Computed values

the gas-phase dissociative ionization e⁻ + RhCp(vtms)(CO) → RhCp(vtms) + CO⁺ + 2 e⁻, vtms: vinyltrimethylsilane / ωB97M-V//ωB97X-D3(BJ) (remark: not checked against measurements) / thermochemical onset at 0 K 15.77 eV
4H-carborundum, (Si<sub>C</sub>–H<sub>i</sub>) defect complex, quasi-cubic (k) C site, total magnetic moment 1 μB for q = 0 and 0 μB for q = -1, metastable configuration for q = 0 / HSE06 (remark: one charge is never the lowest (negative U); such barriers missed their lab check, and real ones can be far lower) / classical thermal barrier for electron capture from the 1D configuration-coordinate model, starting charge state 0 1.14 eV / non-radiative electron-capture barrier by Marcus theory, starting from charge state 0 1.33 eV / classical barrier for hole capture at charge state -1 (configuration-coordinate diagram) 1.68 eV / Marcus activation energy for hole capture by the defect in charge state -1 1.01 eV
H<sub>3</sub>PO<sub>4</sub>-mediated In–O bond scission in the In<sub>2</sub>O<sub>3</sub> model cluster In(OH)<sub>2</sub>(H<sub>2</sub>O)-OIn(OH)<sub>2</sub>(H<sub>2</sub>O) in water, with 3 extra explicit water molecules and 1 M etchant, route where the new group first attaches to the metal / PBE0-D3(BJ)/SMD//B3LYP-D4 (remark: this method missed its lab check; the metal has fewer neighbors than in many solids, so may react far more easily than its film; the metal may hold too few waters; ωB97M-V's barriers on metals are below measured ones; forms with a further bridge, which can be much lower, were left out) / overall free-energy barrier ΔG‡ (25 °C, largest climb from the reactants or any earlier minimum) 46.3 kJ mol⁻¹ / base-10 logarithm of the per-bond Eyring rate in s⁻¹ at 25 °C and an etchant concentration of 1 mol L⁻¹ 4.7
cadmium(II) sulfide in F-43m, No. 216, stretched along [111], otherwise unconstrained / PBEsol / Cauchy stress at 15% tensile strain 10.5 GPa / Cauchy stress at 16.2% tensile strain 10.9 GPa / Cauchy stress at 17.5% tensile strain 11.0 GPa / Cauchy stress at 18.1% tensile strain 10.8 GPa / Cauchy stress at 18.8% tensile strain 10.6 GPa / Cauchy stress at 20% tensile strain 9.43 GPa